the Ag2 La1(011) surface (Imma) was studied in PBE, where its surface energy γ equals 0.74 J/m².
The (110) surface of Au2Pb (Fd-3m) was studied in r2SCAN, where its surface energy γ equals 0.69 J/m².
The (001) surface of AlSi5As8 (P-42m) (another cut) was studied in r2SCAN, where its surface energy γ equals 0.67 J/m².
Within r²SCAN+rVV10, the (0001) surface of CsHf3ZrN5 (R3m) is found to have a surface energy γ of 0.23 J/m².
Within PBE, the Tc1 Ti1(100) surface (Pm-3m) is found to have a surface energy γ of 2.63 J/m².
the Br1 Cd1(10-13) surface (P-3m1) was studied in r²SCAN+rVV10 (remark: perhaps lowered by a distortion), where its surface energy γ equals 0.25 J/m².
the Au2 Ga1 Zr1(111) surface (Fm-3m) was studied in r2SCAN, where its surface energy γ equals 0.98 J/m².
Within PBE, the Pd1 Pt1 Sr2(110) surface (Fm-3m) is found to have a surface energy γ of 0.60 J/m².
the Te1 Y1 Zr1(110) surface (I4/mmm) was studied in r²SCAN+rVV10, where its surface energy γ equals 1.34 J/m².
Within r²SCAN+rVV10, the Cl7 Pb2 Tl1(40-1) surface (C2/m) (remark: may be polar) is found to have a surface energy γ of 0.24 J/m².
the neptunium diboride(10-11) surface (P6/mmm) was studied in PBE, where its surface energy γ equals 2.25 J/m².
The (10-12) surface of BaZnGe (P-6m2) was studied in PBE, where its surface energy γ equals 0.65 J/m².